Calculated properties

With r2SCAN+rVV10, we obtain for Pb7Sb2F20 in C2/m, no. 12 a frequency of the lowest-lying optic mode at the zone centre of 16 cm-1, a highest Γ-point phonon frequency including LO–TO splitting of 556 cm-1 and an out-of-plane ε_0 of 34.58. Calculations on AgCrP2S6 in R3, no. 146 with r²SCAN yield a ΔE_f of -0.47 eV atom⁻¹. Calculations on PtPHS in Pc, no. 7 with r2SCAN with the gap of HSE06, with independent particles yield a film k at 248 nm of 1.51 and a Re(ñ) of the film at 248 nm of 3.12. Calculations on AuHgCd in P3m1, no. 156 with r2SCAN+rVV10 yield a plasma frequency ω_p along a of 7.56 eV, an unscreened plasma frequency along b of 7.56 eV, a c-axis plasma frequency of 8.60 eV and a ħω_p (largest principal component) of 8.60 eV. With r2SCAN+rVV10, we obtain for Ba3Bi4O12 in Im-3m, no. 229 a shear modulus G of 76 GPa and an E of 190 GPa. With r2SCAN+U, we obtain for Ag2Ni2Mn3FePd2(PO4)6 in C2, no. 5 a computed bandgap energy of 1.31 eV. Calculations on Ag2Ge2Sb2Se5S in Pc, no. 7 with r2SCAN with the gap of HSE06, with independent particles yield a max. principal RI (λ = 1550 nm) of 3.81. Calculations on Mn2TiO6 in P1, no. 1 with r²SCAN yield a ΔE_f of -2.42 eV atom⁻¹.